Computed values

- the fourth transition state in the aqueous cleavage of the Si-O bond of Si(OH)2F-OSiH3 (a cluster model of SiO2) by acid hydrolysis with H3O⁺, 6 further explicit waters, etchant at 1 mol/L, associative path; at this point: Si-O breaks: ωB97M-V/SMD//B3LYP-D4 Si-O Wiberg bond order (bond to the leaving group) 0.21, intrinsic atomic orbital charge on the central Si 1.96 e, intrinsic atomic orbital charge on the leaving O -0.87 e
- the first transition state in the aqueous cleavage of the Si-O bond of Si(CH3)(OCH3)(CH2OC(O)(C(CH3)(=CH2)))-OCH3 by OH⁻, 3 further explicit waters, etchant at 1 mol/L, associative path; at this point: Si-O forms: ωB97M-V/SMD//B3LYP-D4 Si-O Wiberg bond order (bond to the leaving group) 0.67, intrinsic atomic orbital charge on the central Si 1.63 e, intrinsic atomic orbital charge on the leaving O -0.77 e, Si-O Wiberg bond order (forming bond) 0.15
- second intermediate in the aqueous cleavage of the Si-O bond of Si(OSiH3)(OH)2-OSiH3 (a cluster model of SiO2) by acetic acid, 3 further explicit waters, etchant at 1 mol/L, associative path; at this point: adduct: ωB97M-V/SMD//B3LYP-D4 Si-O Wiberg bond order (bond to the leaving group) 0.41, intrinsic atomic orbital charge on the central Si 1.87 e, intrinsic atomic orbital charge on the leaving O -0.85 e
- first transition state in the aqueous cleavage of the Si-O bond of Si(CH3)3-OSi(OH)3 (a cluster model of a silylated oxide or low-k film) by F⁻ with NH4⁺, 3 further explicit waters, etchant at 1 mol/L, its parts already together, associative path; at this point: Si-F forms: ωB97M-V/SMD//B3LYP-D4 Si-O Wiberg bond order (bond to the leaving group) 0.52, intrinsic atomic orbital charge on the central Si 1.54 e, intrinsic atomic orbital charge on the leaving O -1.02 e, Si-F Wiberg bond order (forming bond) 0.21
- first saddle point along the Si–O bond-breaking path for Si(OSiH₃)F₂-OSiH₃ (SiO₂ cluster model) + H2O in the aqueous phase, 3 further explicit waters, in pure water, associative path; at this point: Si-O forms: ωB97M-V/SMD//B3LYP-D4 Si-O Wiberg bond order (bond to the leaving group) 0.73, intrinsic atomic orbital charge on the central Si 2.01 e, intrinsic atomic orbital charge on the leaving O -1.01 e, Si-O Wiberg bond order (forming bond) 0.20
- first transition state in the aqueous cleavage of the Si-O bond of Si(OH)-O at a corner of the cage Si4O6, whose other corners bear H (a cluster model of SiO2) by HF2⁻, 3 further explicit waters, etchant at 1 mol/L, associative path; at this point: Si-F forms: ωB97M-V/SMD//B3LYP-D4 Si-O Wiberg bond order (bond to the leaving group) 0.66, intrinsic atomic orbital charge on the central Si 1.89 e, intrinsic atomic orbital charge on the leaving O -1.01 e, Si-F Wiberg bond order (forming bond) 0.18
- TS1 of Si(OH)₂F-OSiH₃ + H2O (Si–O scission, NH₃-assisted, aqueous, SiO₂ cluster model), 3 further explicit waters, etchant at 1 mol/L, associative path; at this point: Si-O forms and H transfer: ωB97M-V/SMD//B3LYP-D4 Si-O Wiberg bond order (bond to the leaving group) 0.69, intrinsic atomic orbital charge on the central Si 1.94 e, intrinsic atomic orbital charge on the leaving O -1.02 e, Si-O Wiberg bond order (forming bond) 0.23
- aqueous Si-OH at a corner of the cube Si8O12, whose other corners bear H, before any attack on the bond shown by the dash: ωB97M-V/SMD//B3LYP-D4 Si-O Wiberg bond order (bond to the leaving group) 0.79, intrinsic atomic orbital charge on the central Si 1.97 e, intrinsic atomic orbital charge on the leaving O -0.90 e, HOMO energy -11.339 eV, LUMO energy (may be a diffuse state) 0.742 eV
- the second transition state in the aqueous cleavage of the Si-O bond of Si(OH)3-OSiH3 (a cluster model of SiO2) by H2SO4, 3 further explicit waters, etchant at 1 mol/L, its parts already together, associative path; at this point: Si-O breaks: ωB97M-V/SMD//B3LYP-D4 Si-O Wiberg bond order (bond to the leaving group) 0.18, intrinsic atomic orbital charge on the central Si 1.91 e, intrinsic atomic orbital charge on the leaving O -0.86 e
- intermediate in the aqueous cleavage of the Si-O bond of Si(OSiH3)2(CH3)-OSiH3 (a cluster model of a low-k organosilicate) by HF2⁻ with NH4⁺, 3 further explicit waters, etchant at 1 mol/L, its parts already together, associative path; at this point: adduct: ωB97M-V/SMD//B3LYP-D4 Si-O Wiberg bond order (bond to the leaving group) 0.65, intrinsic atomic orbital charge on the central Si 1.80 e, intrinsic atomic orbital charge on the leaving O -0.99 e, Si-F Wiberg bond order (new bond) 0.44
- intermediate in the aqueous cleavage of the Si-O bond of Si(CH2Cl)(OH)2-OSiH3 (a cluster model of a low-k film or a silane's monolayer) by OH⁻, 3 further explicit waters, etchant at 1 mol/L, associative path; at this point: adduct: ωB97M-V/SMD//B3LYP-D4 Si-O Wiberg bond order (bond to the leaving group) 0.51, intrinsic atomic orbital charge on the central Si 1.76 e, intrinsic atomic orbital charge on the leaving O -1.02 e
- third transition state in the aqueous cleavage of the Si-O bond of Si(OH)2F-OSiH3 (a cluster model of SiO2) by water (helped by H2SO4), 3 further explicit waters, etchant at 1 mol/L, its parts already together, associative path; at this point: H transfer: ωB97M-V/SMD//B3LYP-D4 Si-O Wiberg bond order (bond to the leaving group) 0.45, intrinsic atomic orbital charge on the central Si 1.92 e, intrinsic atomic orbital charge on the leaving O -0.92 e
- intermediate in the aqueous cleavage of the Si-O bond of Si(NH2)(OH)2-OSiH3 (a cluster model of silicon oxynitride) by OH⁻, 3 further explicit waters, etchant at 1 mol/L, associative path; at this point: adduct: ωB97M-V/SMD//B3LYP-D4 Si-O Wiberg bond order (bond to the leaving group) 0.50, intrinsic atomic orbital charge on the central Si 1.81 e, intrinsic atomic orbital charge on the leaving O -1.02 e
- first transition state in the aqueous cleavage of the Si-O bond of Si(OH)3-OSi(OH)3 (a cluster model of SiO2) by F⁻ with NH4⁺, 3 further explicit waters, etchant at 1 mol/L, its parts already together, associative path; at this point: Si-F forms: ωB97M-V/SMD//B3LYP-D4 Si-O Wiberg bond order (bond to the leaving group) 0.69, intrinsic atomic orbital charge on the central Si 1.91 e, intrinsic atomic orbital charge on the leaving O -1.03 e, Si-F Wiberg bond order (forming bond) 0.24
- the fourth transition state in the aqueous cleavage of the Si-O bond of Si(NH2)(OH)2-OSiH3 (a cluster model of silicon oxynitride) by acid hydrolysis with H3O⁺, 3 further explicit waters, etchant at 1 mol/L, associative path; at this point: Si-O breaks: ωB97M-V/SMD//B3LYP-D4 Si-O Wiberg bond order (bond to the leaving group) 0.25, intrinsic atomic orbital charge on the central Si 1.89 e, intrinsic atomic orbital charge on the leaving O -0.86 e
- the second transition state in the aqueous cleavage of the Si-O bond of Si(OH)3-OSiH3 (a cluster model of SiO2) by water, 1 further explicit water, in pure water, associative path; at this point: Si-O breaks and 2 H transfers: ωB97M-V/SMD//B3LYP-D4 Si-O Wiberg bond order (bond to the leaving group) 0.49, intrinsic atomic orbital charge on the central Si 1.87 e, intrinsic atomic orbital charge on the leaving O -1.01 e
- second transition state in the aqueous cleavage of the Si-O bond of SiF2-O in the ring SiF2O(SiH2O)4 (a cluster model of SiO2) by HF with H3O⁺, 3 further explicit waters, etchant at 1 mol/L, its parts already together, associative path; at this point: H transfer: ωB97M-V/SMD//B3LYP-D4 Si-O Wiberg bond order (bond to the leaving group) 0.45, intrinsic atomic orbital charge on the central Si 2.02 e, intrinsic atomic orbital charge on the leaving O -0.89 e
- fourth transition state in the aqueous cleavage of the Si-O bond of Si(OH)2F-OSiH3 (a cluster model of SiO2) by water (helped by acetic acid), 3 further explicit waters, etchant at 1 mol/L, associative path; at this point: Si-O breaks: ωB97M-V/SMD//B3LYP-D4 Si-O Wiberg bond order (bond to the leaving group) 0.23, intrinsic atomic orbital charge on the central Si 1.95 e, intrinsic atomic orbital charge on the leaving O -0.86 e
- the intermediate in the aqueous cleavage of the Si-O bond of Si(OH)3-OSi(OH)F2 (a cluster model of SiO2) by OH⁻, 3 further explicit waters, etchant at 1 mol/L, associative path; at this point: adduct: ωB97M-V/SMD//B3LYP-D4 Si-O Wiberg bond order (bond to the leaving group) 0.50, intrinsic atomic orbital charge on the central Si 1.87 e, intrinsic atomic orbital charge on the leaving O -1.04 e
- second transition state in the aqueous cleavage of the Si-O bond of Si(CH3)3-OSiH3 (a cluster model of a low-k organosilicate) by water (helped by ethylenediamine), 3 further explicit waters, etchant at 1 mol/L, associative path; at this point: Si-O breaks: ωB97M-V/SMD//B3LYP-D4 Si-O Wiberg bond order (bond to the leaving group) 0.25, intrinsic atomic orbital charge on the central Si 1.51 e, intrinsic atomic orbital charge on the leaving O -1.04 e
- the intermediate in the aqueous cleavage of the Si-O bond of Si-OH at a corner of the cube Si8O12, whose other corners bear H (a cluster model of SiO2) by HF2⁻, 3 further explicit waters, etchant at 1 mol/L, associative path; at this point: adduct: ωB97M-V/SMD//B3LYP-D4 Si-O Wiberg bond order (bond to the leaving group) 0.51, intrinsic atomic orbital charge on the central Si 1.89 e, intrinsic atomic orbital charge on the leaving O -0.74 e, Si-F Wiberg bond order (new bond) 0.38
- second transition state in the aqueous cleavage of the Si-O bond of Si(OSi(OH)3)2(OH)-OSi(OH)3 (a cluster model of SiO2) by HF, 3 further explicit waters, etchant at 1 mol/L, associative path; at this point: Si-O breaks and H transfer: ωB97M-V/SMD//B3LYP-D4 Si-O Wiberg bond order (bond to the leaving group) 0.38, intrinsic atomic orbital charge on the central Si 1.93 e, intrinsic atomic orbital charge on the leaving O -0.93 e
- TS1 of Si(OSiH₃)(OH)F-OSiH₃ + H2O (Si–O scission, H₃PO₄-assisted, aqueous, SiO₂ cluster model), 3 further explicit waters, etchant at 1 mol/L, associative path; at this point: Si-O forms: ωB97M-V/SMD//B3LYP-D4 Si-O Wiberg bond order (bond to the leaving group) 0.69, intrinsic atomic orbital charge on the central Si 1.97 e, intrinsic atomic orbital charge on the leaving O -1.00 e, Si-O Wiberg bond order (forming bond) 0.19
- first activated complex formed as H₂SO₄ splits the silicon–oxygen bond of Si(OH)₂F-OSi(OH)₃ (a cluster mimicking SiO₂) in aqueous solution, 3 further explicit waters, etchant at 1 mol/L, its parts already together, associative path; at this point: Si-O forms and H transfer: ωB97M-V/SMD//B3LYP-D4 Si-O Wiberg bond order (bond to the leaving group) 0.67, intrinsic atomic orbital charge on the central Si 1.94 e, intrinsic atomic orbital charge on the leaving O -1.02 e, Si-O Wiberg bond order (forming bond) 0.34